With RPBE on r²SCAN geometries, we obtain for V on Ru's site in amorphous Ru50Zr50 (mean over sites) (remark: not checked against measurements; a learned potential made the glass; some hops differ from the host atom's; sites were chosen for an easy hop of the host's atom) a solute–vacancy binding energy for an adjacent Ru vacancy (positive = attraction) of -0.28 eV.
With PBEsol on r²SCAN geometries, we obtain for amorphous Ru46W28N26 with one Ru atom replaced by Ti (averaged over sites) (remark: not checked against measurements; a learned potential made the glass; some hops don't start from their lowest state; some hops differ from the host atom's; only 2 sites gave a value; sites were chosen for an easy hop of the host's atom) a solute–vacancy binding energy for an adjacent Ru vacancy (positive = attraction) of 0.31 eV.
With PBEsol on r²SCAN geometries, we obtain for amorphous Ru70Ta30 with one Ru atom replaced by Re (averaged over sites) (remark: not checked against measurements; a learned potential made the glass; sites were chosen for an easy hop of the host's atom) a solute–vacancy binding energy for an adjacent Ru vacancy (positive = attraction) of 0.02 eV and a migration energy for exchange with a neighbouring Ru vacancy of 0.43 eV.